Calculated properties

We ran hybrid DFT (HSE06) on the (311) surface plane of L12-ordered Fe3Pt (4.4 Å film) and found that its work function φ is 4.44 eV.

When a thin film exposing the (110) face of VPt3Zn2 (about 8 Å thick ({110} on the underlying tetragonal axes)) is calculated with hybrid DFT (HSE06), the work function φ is 4.75 eV.

We ran hybrid DFT (HSE06) on the (110) surface plane of Hf2FeCu (Fm-3m) (6.7 Å film) and found that its work function φ is 4.17 eV.

We ran hybrid DFT (HSE06) on the (10-10) surface of WCo (P63/mmc) (12.4 Å film) and found that its work function φ is 4.80 eV.

We ran PBEsol+SOC on the (100) surface of HfFeGe (I4/mmm) (3.7 Å film) and found that its work function φ is 4.40 eV.

We ran DFT (PBEsol) on the (100) surface plane of Mg3Hf2TaN6 (C2/m) (13.3 Å film) and found that its work function φ is 2.44 eV.

We ran DFT (r2SCAN) on the (100) surface plane of marcasite-type NiAs2 (11.8 Å film) and found that its work function φ is 4.84 eV.

When a thin film exposing the (110) face of Pt3Cu (about 10 Å thick ({100} on the underlying cubic axes), with Ni for the outermost Pt) is calculated with hybrid DFT (HSE06) (remark: doubtful), the work function φ is 4.13 eV.

We ran DFT (r2SCAN) on the (0001) surface of CoNi2 (P-3m1) (18.0 Å film) and found that its work function φ is 4.75 eV.

We ran DFT (PBEsol) on the (010) surface plane of Co3Si (Cmcm) (11.0 Å film) and found that its work function φ is 4.91 eV.

When the (10-10) surface plane of Zr3C2N (P-3m1) (5.7 Å film) is calculated with hybrid DFT (HSE06), the work function φ is 4.10 eV.

We ran DFT (PBEsol) on the (100) surface plane of CrB-type TaB (9.8 Å film) and found that its work function φ is 4.30 eV. Experiment gives TaB (Cmcm) a work function of 2.9 eV.